DFT results

compound; space group; case; method; remark; result
amorphous HfO2 with 6.7 OH per nm², then modified (added HCl: 5.0 per nm²); -; recoil ejection of HfCl2 from the surface, kick along the outward normal to the group HfCl2 as a whole, which has 4 Hf-O and 1 Hf-Cl bonds to the surface and whose Hf lies 1.85 Å below the highest atom, 1.19 nm² cell at 0 K; DFT (r2SCAN); "not checked against measurements; a learned potential made the glass"; frozen-fragment dissociation energy for loss of neutral HfCl2 16.00 eV
hydroxylated α-Al2O3 (0001) with a bridging OH density of 15.3 nm⁻²; -; "reaction O-H* + O-Y(OH)2* → (O)2Y(OH)* + H2O (condensation; following O-H* + YCp3 → O-Y(C5H5)2* + CpH and then O-Y(C5H5)2* + H2O → O-Y(C5H5)(OH)* + CpH and then O-Y(C5H5)(OH)* + H2O → O-Y(OH)2* + CpH; the grafted Y is bonded to one O and two OH of the surface), 1.37 nm² supercell"; RPBE//r2SCAN+rVV10; not checked against measurements; "energy of reaction including desorption of the gaseous product 0.98 eV; ΔE (reaction, separated products, best site found) 0.81 eV; ΔE to the adsorbed products (before desorption) 0.63 eV; energy change on desorption of the product molecule (adsorbed → gas) 0.35 eV"
clean wurtzite ZnO(10-10) slab; -; ordered monolayer of the alcohol C8H18O (R-OH → RO* + H*, R = octyl, H* on a surface anion), 2.98 molecules/nm², 1 per cell; r2SCAN+rVV10 on rev-vdW-DF2 geometries; not checked against measurements; SAM formation energy per molecule vs the unfunctionalized surface and gas-phase precursor (negative if exothermic) -2.10 eV
hydroxylated (101) face of α-cristobalite SiO2 with 4.9 OH nm⁻² present as single silanols; -; "band of the C-H stretch of CH3 bonded to N (the lower in wavenumber of 2 such; 4 modes per cell) at the reacting site after the step O-SiMe3* + Sn(NMe2)4 → O-Sn(NMe2)3* + SiMe3(NMe2) (earlier: SiMe3(NMe2) binds at O-H and loses NMe2 as HNMe2), cell area 1.6 nm²"; rev-vdW-DF2; "such values missed their lab check in r2SCAN+rVV10; the product may have lower forms"; harmonic band position averaged over modes with intensities as weights 2860 1/cm
gallium phosphide (GaP); -; oxygen dopant on a phosphorus site paired with a magnesium dopant on a gallium site, charge -1, spin 1/2, about Cs symmetry, nucleus: O with 2 Ga at 1.94 Å and 1 Mg at 2.00 Å, part of the defect, 2.89 Å from the atom with the most spin; hybrid DFT (HSE06); -; "a_iso(¹⁷O) -128 MHz; anisotropic ¹⁷O hyperfine coupling constant b (A∥ = a + 2b) -8.51 MHz; CQ(¹⁷O) -5.55 MHz; asymmetry parameter η 0.83; integrated spin magnetization in the atom's Voronoi volume 0.094 electrons; s-projected spin magnetization within the atom's PAW sphere 0.014 electrons"
CoH adsorbed on the Co/Si-terminated CoSi2(110) surface; -; -; rev-vdW-DF2; this method missed its lab check; formation energy with respect to solid Co and gas-phase H2 -1.31 eV
a 6-layer stack of MoS2 in AbA BcB CaC AbA CaC BcB stacking; -; sites lettered from the bottom, anions in capitals; rev-vdW-DF2; not checked against measurements; "lattice constant a (taken from the isolated layer and kept fixed) 3.163 Å; potential step ΔV (upper minus lower vacuum) -63.5 mV; out-of-plane 2D polarization (positive upward) -0.562 pC/m"
(CH3)3CN-precovered Mo(321) (3.0 (CH3)3CN per nm²) with adsorbed SiH3; -; surface cell area 1.67 nm²; optB88-vdW//rev-vdW-DF2; "the same calculation in rev-vdW-DF2 missed its lab check on clean surfaces; the layer has a lower arrangement that the search missed; the search may have missed a lower arrangement of the layer; the clean surface's cell may differ in width"; change in adsorbate binding energy from the clean surface (positive = weakened, negative = strengthened) -0.15 eV
product complex of the gas-phase ligand exchange Co(acac)2 + AlH(CH3)2 → CoH(acac) + Al(acac)(CH3)2; -; "quartet; acac: acetylacetonate"; ωB97X-D3(BJ); -; "relative entropy at 298 K and 1 bar (vs. separated reactants) -179.2 J/(mol K); net Hirshfeld charge on the first reactant moiety 0.17 e; summed atomic spin populations Σρ_spin of the reactant 1 fragment 2.93"
V_O close to the interface of SiO2 with unstrained Si0.25Ge0.75(001); -; 1.4 Å into the amorphous SiO2 from interface 1, total charge 0, reaction: Si-Si + H2 → Si-H + H-Si; r2SCAN + harmonic transition-state theory; "one path at one site in one model; the reactants have a lower arrangement; only H's modes are counted; no tunnelling; not checked against measurements"; "ratio of forward rate constants for H and D, kf(H)/kf(D), at 125 °C 2.1; ratio of forward rate constants for H and D, kf(H)/kf(D), at 400 °C 2.1"
zircon (ZrSiO4); -; silver dopant on a silicon site; DD-RSH-CAM; less sure for a partly filled d or f shell; "(2−/3−) defect level above the top of the valence band 4.95 eV; (2−/3−) defect level below the bottom of the conduction band 3.05 eV"
non-crystalline In–Ga–Zn oxide with [In]:[Ga]:[Zn] = 10:1:1; -; In atom (bonded to 6 O at 2.08 to 2.46 Å), non-defective cell, melt-quench realization 7; DFT (r2SCAN); "such values missed their lab check, which had only other elements; a learned potential made the glass"; "¹¹⁵In NQCC (C_Q) -234 MHz; electric field gradient asymmetry parameter 0.49"
HZO (HfZrO4); Pc; nitrogen in an interstitial position, net spin moment: 0 μB for charge +1, 1 μB for charge 0; HISS; "a lower electronic state was found; one vibration describes it poorly; the carrier changes its orbital on the way; from an extrapolated curve; such barriers missed their lab check, and real ones can be far lower"; classical electron capture barrier at charge +1 from the configuration coordinate diagram 0.08 eV
gallium nitride (GaN); -; vacancy on the nitrogen sublattice paired with a beryllium dopant on a gallium site, charge 0, C3v symmetry, local vibrational mode: the highest of 3, 2-fold degenerate; DFT (r2SCAN); may lie within the host's longitudinal optical band; "harmonic wavenumber 781 1/cm; harmonic frequency from the reduced set of displacements used to compare functionals 785 1/cm"
hydrogen-terminated silicon (110) with one Si-H bond per top-layer atom; -; "etch step F2(g) → F (on the site's neighbour Si) + F (on the site's own Si), with the surface's Si-Si parted (the first reaction of F2 near the Si-Si back bond of (*Si)(*SiH)SiF2; once the site has reacted with 1 HF), 1.25 nm² surface cell"; rev-vdW-DF2//r2SCAN+rVV10; not checked against measurements; "energy change on adsorption of the intact reactant (negative if bound) -0.10 eV; product energy minus the sum of the isolated reactant energies -7.10 eV"
ScAl intermetallic; Pm-3m; Cl at a vacancy of Al near Al on Sc's site; r2SCAN + defect scattering theory; "not checked against measurements; may not be converged with the cell's size; may depend on the cell's size"; dρ_0/dc (c → 0) 49.9 μΩ cm per at.%
bimolecular gas-phase exchange NbBr5 + SiCl4 → NbBr4Cl + SiBrCl3; -; -; PW6B95-D3(BJ)//ωB97X-D3(BJ); not checked against measurements; activation enthalpy at 298 K relative to the separated reactants on the singlet surface 83.5 kJ/mol
Zn2SnO4 (P4122) doped with Zr on 6.25% of the Sn sites (7.7×10²⁰ cm⁻³); -; neutral dopants in a periodic supercell, undoped r2SCAN lattice parameters, without SOC; DFT (r2SCAN); not checked against measurements; "mean energy of the Zr d level in the conduction band relative to the VBM 5.18 eV; bottom of the Zr d level in the conduction band, measured from the valence band maximum 4.78 eV; energy above the valence band edge of the top of the Zr d level in the conduction band 5.49 eV; fractional occupation of the Zr d level in the conduction band 0.0 %; degree of localisation on Zr of the Zr d level in the conduction band 47 %"
Si0.5Ge0.5(100)(2×1) with one H on each dimer atom and 3.3 HCl per nm² adsorbed onto it; -; reaction HCl(g) → HCl(surface, split or whole), 1.23 nm² surface cell; HSE06//r2SCAN+rVV10; "r2SCAN+rVV10 missed its lab check on metals; a rebuilt layer, which a real surface needn't reach; one random arrangement of the alloy"; "mean energy change of the reaction on going from zero to this coverage -0.66 eV; interval-averaged reaction energy (coverage from 2.4/nm² to the current coverage) -0.40 eV"
disilicon dinitride oxide (Si2N2O); Cmc21; boron dopant on a silicon site paired with an aluminum dopant on a silicon site, charge +1, spin 3/2, about C1 symmetry, nucleus: N with 2 Si at 1.77 Å and 1 Al at 1.90 Å, 2.99 Å from the atom with the most spin; r2SCAN on HSE06 geometries; in a test radical the isotropic part was over 25% off the all-electron value; "¹⁴N isotropic hyperfine coupling constant 12.5 MHz; ¹⁴N dipolar HFCC A_dip (A∥ = A_iso + 2A_dip) 10.2 MHz"
non-crystalline In–Ga–Zn oxide with [In]:[Ga]:[Zn] = 1:3:6; -; "In atom (bonded to 5 O; 3.82 Å from the defect) at interstitial H (charge -1; as H on metal; nearest metals Zn at 1.7 Å, Zn at 1.8 Å, Zn at 1.9 Å, Zn at 2.4 Å and Ga at 3.1 Å)"; DFT (r2SCAN); "such values missed their lab check, which had only other elements; a learned potential made the glass; usually not the lowest form at this charge; includes a lasting rearrangement of the glass"; "¹¹⁵In NQCC (C_Q) -377 MHz; electric field gradient asymmetry parameter 0.83"
amorphous InGaZnO4; -; "O atom (neighbours Zn at 1.95 Å (which has 4 O), Zn at 1.98 Å (3 O), In at 2.08 Å (5 O), Zn at 2.23 Å (5 O); 2.74 Å from the defect) at an O vacancy with one H 4.2 Å away (charge -1; as H on metal; the missing O was bonded to 2 In, 1 Ga and 1 Zn; the metals nearest to the vacant site are In at 1.6 Å, In at 2.0 Å, Zn at 2.2 Å, Ga at 3.3 Å and Ga at 3.4 Å)"; DFT (r2SCAN); "not checked against measurements; a learned potential made the glass; metals trap two of the electrons, and in HSE06 such forms are almost never as stable as charge +1; without the cell's charged background, about 0.2 eV higher per unit of positive charge; with the core hole its sign may differ"; "O 1s binding energy shift in the initial-state approximation, relative to the O mean in the pristine film -0.20 eV; O 1s BE shift (initial state only, same atom, defective minus pristine) 0.48 eV"
H-covered InP(001)-2×2; -; "reaction SiH4(g) + H* → SiH3* + H2(g) (exchange with a surface group; the molecule's H atom bonds to the surface group's H atom, and the rest of the molecule stays on the surface) at a surface P atom, one H on each dimer, 1.39 nm² cell"; transition-state theory on HSE06-D3(BJ)//r2SCAN+rVV10; not checked against measurements; "lg(r/s⁻¹) per free surface site, gas → TS, 1 Torr, 400 °C -3.4; lg(r/s⁻¹) per free surface site, gas → TS, 1 Torr, 550 °C -2.0; lg(r/s⁻¹) per free surface site, gas → TS, 1 Torr, 700 °C -1.0; log10 k_ads→TS (k in s⁻¹) at 400 °C 2.7; log10 k_ads→TS (k in s⁻¹) at 550 °C 4.5; log10 k_ads→TS (k in s⁻¹) at 700 °C 5.7"
Ni2Al3 intermetallic; P-3m1; isolated [10-10] nanowire with a diameter of 0.47 nm, made, 9 atoms per unit cell, composition Al5Ni4; DFT (r2SCAN); "not checked against measurements; partly reconstructed from the ideal cut; magnetic here, unlike the bulk, perhaps spuriously"; "per-atom excess energy E_exc vs. bulk (0 K, extra atoms vs. Ni metal) 1.487 eV per atom; surface energy per nominal area at 0 K (excess atoms referenced to Ni metal) 2.09 J/m²"
amorphous In2O3; -; "In atom (bonded to 6 O; 2.90 Å from the defect) at interstitial H (charge -1; as a hydroxyl; nearest metals In at 2.4 Å, In at 2.6 Å, In at 2.6 Å, In at 2.9 Å and In at 2.9 Å)"; DFT (r2SCAN); "such values missed their lab check, which had only other elements; a learned potential made the glass; it may ionize in a larger cell; metals trap two of the electrons, and in HSE06 such forms are almost never as stable as charge +1; includes a lasting rearrangement of the glass"; "¹¹⁵In NQCC (C_Q) 276 MHz; electric field gradient asymmetry parameter 0.31"
homogeneous gas reaction WO2Cl2 + SiHCl → WO2(SiHCl2)Cl (bond insertion); -; -; PBE0-D3(BJ)//ωB97X-D3(BJ); the same calculation in ωB97M-V missed its lab check on transition metals' reaction enthalpies; ΔrH(298 K) -174.2 kJ/mol
cubic Y2O3; Ia-3; Cu on Y's site, on the Y site with 6 O neighbours at a mean 2.28 Å, net spin 2 μB at charge 0 and 1 μB at charge -1, in a metastable form at charge -1; DFT (r2SCAN); "the host also self-traps holes; such energies were too low in their lab check"; "Eem for hole capture at q = -1 (vertical, if radiative) 0.44 eV; E_opt (vertical), hole photoionization to the valence band from charge 0 2.58 eV"
Al2SbAs; P-4m2; boron dopant on an antimony site, chemically ordered alloy; r2SCAN+rVV10; -; "net atomic charge of B from Bader analysis, defect charge state -1 -2.73 e; net atomic charge of B from Bader analysis, defect charge state -2 -2.98 e"
NiAl (110) (bare starting surface, added chlorine coverage 8.7 nm⁻²); -; recoil ejection of Cl from the surface, kick along the outward normal to the Cl atom, which has 1 Cl-Ni and 2 Cl-Al bonds to the surface and is outermost, 0.92 nm² cell at 0 K; r2SCAN molecular dynamics; "not checked against measurements; the fragment may still share charge with the slab where its flight was stopped; from the kinematics of one elastic head-on hit from behind, so not a sputtering threshold"; "He ion energy at which the maximum energy transfer equals the threshold recoil energy 10.3 eV; Ne ion energy at which the maximum energy transfer equals the threshold recoil energy 4.04 eV; Ar ion energy at which the maximum energy transfer equals the threshold recoil energy 3.75 eV; Kr ion energy at which the maximum energy transfer equals the threshold recoil energy 4.47 eV; Xe ion energy at which the maximum energy transfer equals the threshold recoil energy 5.58 eV; incident e⁻ energy at the onset of ejection by direct momentum transfer 57.2 keV"
a free-standing (001) film of 6 cation layers cut from polar orthorhombic (Pca21) ZrO2; -; polar axis c, 1×2 cell, with 2 × (OH⁻ added on the positive face and H⁺ added on the negative face), doped with 2 Al for Zr and 1 O vacancy per 53 Å² cell, dopants in the outermost cation layer at the polarization's positive face; r2SCAN+rVV10; "not checked against measurements; includes a lasting rearrangement of the host"; "mean change on doping in the bond vectors of cation layer 1, counted from the polarization's positive face 0.89 Å; mean change on doping in the bond vectors of cation layer 2, counted from the polarization's positive face 0.31 Å; mean change on doping in the bond vectors of cation layer 3, counted from the polarization's positive face 0.15 Å; mean change on doping in the bond vectors of cation layer 4, counted from the polarization's positive face 0.06 Å; mean change on doping in the bond vectors of cation layer 5, counted from the polarization's positive face 0.02 Å; mean change on doping in the bond vectors of cation layer 6, counted from the polarization's positive face 0.01 Å"
Sn-O bond breaking in Sn(OH)3-OGa(OH)2(H2O) by aqueous HCl, as a cluster model of an oxide of In, Ga, Zn or Sn (IGZO, ITO and the like); -; 1 M pre-complexed etchant, +3 explicit H2O, new metal-ligand bond forms first; PBE0-D3(BJ)/SMD//B3LYP-D4; "this method missed its lab check; the change with temperature is unreliable; the metal has fewer neighbors than in many solids, so may react far more easily than its film; the metal may hold too few waters; ωB97M-V's barriers on metals are below measured ones; forms with a further bridge, which can be much lower, were left out"; log10 of the per-bond transition state theory rate in s⁻¹ at 80 °C with 1 M preformed etchant complex 5.7
bare monoclinic ZrO2(001) substrate; -; ordered monolayer of the carboxylic acid C7H6O2 (R-COOH → RCOO* + H*, R = phenyl, H* on a surface anion), 2.48 molecules/nm², 2 per cell; BEEF-vdW on rev-vdW-DF2 geometries; "this kind of calculation missed its lab check; such changes were mostly too negative; the surface may rebuild to a lower form; includes a rearrangement of the surface"; coating-induced work function change Δφ from the vacuum level shift under flat-band conditions -1.75 eV